Simulation summary

At the LDA level, NiCuAl2 (110) (space group No. 225) (6.2 Å thick film) (remark: doubtful: it includes the strain energy of another functional's geometry) shows a surface energy of 1.60 J/m2.

At the HSE06 level, zinc silicate (101) (space group No. 121) (12.1 Å thick film) shows a surface energy of 0.68 J/m2.

According to HSE06, the (100) surface of MgLaPd2Zn (space group I-4m2) (4.0 Å film) (remark: doubtful: it includes the strain energy of another functional's geometry) has a surface energy of 1.03 J/m2.

According to r2SCAN+D3(BJ)-ATM, BaMo3Se3 (0001) (space group No. 176) (11.2 Å thick film) (remark: doubtful: it includes the strain energy of another functional's geometry) has a surface energy of 1.08 J/m2.

At the SevenNet-0 (machine-learned potential) level, Fe2CoPt3 (010) (space group No. 65) (11.4 Å thick film) shows a surface energy of 1.42 J/m2.

According to optB86b-vdW, potassium tribromide (110) (space group No. 2) (10.9 Å thick film) (remark: doubtful: it includes the strain energy of another functional's geometry) has a surface energy of 0.18 J/m2.

At the HSE06 level, Ta3Al2 (101) (space group No. 127) (10.8 Å thick film) (remark: doubtful: it includes the strain energy of another functional's geometry) shows a surface energy of 2.82 J/m2.

According to PBEsol, Sc4AsTe3 (100) (space group No. 139) (11.4 Å thick film) has a surface energy of 0.41 J/m2.

According to HSE06, Ba2Pt2Al (10-11) (space group No. 166) (15.0 Å thick film) (remark: doubtful: it includes the strain energy of another functional's geometry) has a surface energy of 0.74 J/m2.

At the PBEsol level, Cu4MnTe4 (001) (space group No. 121) (11.8 Å thick film) shows a surface energy of 0.58 J/m2.

At the r2SCAN level, the (001) surface of Hf2TiC2 (space group C2/m) (11.7 Å film) shows a surface energy of 2.17 J/m2.

At the PBEsol level, ordered Hg0.6Zn0.4Se0.4Te0.6 (010) (space group No. 8) (8.7 Å thick film) shows a surface energy of 0.19 J/m2.

At the HSEsol+SOC level, the (001) surface of PdHg (space group P213) (7.8 Å film) (remark: doubtful: it includes the strain energy of another functional's geometry) shows a surface energy of 0.93 J/m2.

According to PBEsol, the (110) surface of Ni4Cu5 (space group I4/mmm) (10.5 Å film) has a surface energy of 2.54 J/m2.

At the PBEsol level, ThNiPb (110) (space group No. 216) (11.6 Å thick film) shows a surface energy of 1.42 J/m2.

At the N12 level, Hf2IrAl3 (10-10) (space group No. 194) (13.5 Å thick film) (remark: doubtful: it includes the strain energy of another functional's geometry) shows a surface energy of 1.95 J/m2.

At the r2SCAN level, InAl2As3 (100) (space group No. 31) (12.3 Å thick film) shows a surface energy of 0.72 J/m2.

According to r2SCAN, the (100) surface of In2GaP2As (space group I-4m2) (8.2 Å film) has a surface energy of 0.67 J/m2.

At the r2SCAN+D3(BJ) level, SrZnSi (11-20) (space group No. 194) (6.4 Å thick film) shows a surface energy of 1.28 J/m2.

According to PBEsol, Hf2TaSi2 (100) (space group No. 127) (13.6 Å thick film) has a surface energy of 2.88 J/m2.

According to HSE06, PtAgCu2 (110) (space group No. 123) (5.9 Å thick film) (remark: doubtful: it includes the strain energy of another functional's geometry) has a surface energy of 1.43 J/m2.

According to BEEF-vdW, the (001) surface of YbFe4Ge2 (space group P42/mnm) (9.4 Å film) (remark: doubtful: it includes the strain energy of another functional's geometry) has a surface energy of 1.62 J/m2.

At the PBEsol level, magnesium nitride (10-10) (space group No. 194) (9.0 Å thick film) shows a surface energy of 1.36 J/m2.

According to r2SCAN+SOC, the (100) surface of KAuBr3 (space group C2/m) (16.2 Å film) (remark: doubtful: it includes the strain energy of another functional's geometry) has a surface energy of 0.16 J/m2.

At the SevenNet-l3i5 (machine-learned potential) level, tetragonal thallium monosulfide (100) (space group No. 140) (3.8 Å thick film) shows a surface energy of 0.14 J/m2.

At the rMS-RPBEl level, BaLaTe2 (11-20) (space group No. 166) (7.0 Å thick film) (remark: doubtful: it includes the strain energy of another functional's geometry) shows a surface energy of 0.50 J/m2.

At the PBEsol level, MgZr3Co2 (110) (space group No. 123) (8.6 Å thick film) shows a surface energy of 1.41 J/m2.

According to MACE-MPA-0 (machine-learned potential), ordered Mg0.25Cd0.75S0.5Se0.5 (11-20) (space group No. 160) (4.2 Å thick film) has a surface energy of 0.26 J/m2.

At the SevenNet-0 (machine-learned potential) level, MoCoNi2Si5 (100) (space group No. 44) (7.6 Å thick film) shows a surface energy of 1.38 J/m2.

According to HSE06, the (100) surface of GaAl2N3 (space group I-4m2) (4.7 Å film) has a surface energy of 2.37 J/m2.

At the r2SCAN level, the (11-20) surface of LaIrNi2 (space group R3m) (4.2 Å film) shows a surface energy of 1.74 J/m2.

According to PET-MAD-S 1.6 (machine-learned potential), the (010) surface of InAlSe2 (space group P-1) (10.1 Å film) has a surface energy of 0.15 J/m2.